Calculated properties

| Compound | Space group | Method | Remark | Result |
|---|---|---|---|---|
| orthorhombic Ga3Al2P3S3 | Pmm2 | r2SCAN | signs depend on the cell's orientation | 51 component of the linear electro-optic tensor r 1.60 pm/V; 13 component of the linear electro-optic tensor r 1.50 pm/V; 23 component of the linear electro-optic tensor r -1.39 pm/V; 42 component of the linear electro-optic tensor r -1.24 pm/V; 33 component of the linear electro-optic tensor r 0.57 pm/V |
| tetragonal BeSiSb2 | I-42d | r²SCAN and r²SCAN+rVV10 | signs depend on the cell's orientation | 63 component of the linear electro-optic tensor r -1.30 pm/V; 41 component of the linear electro-optic tensor r -1.29 pm/V |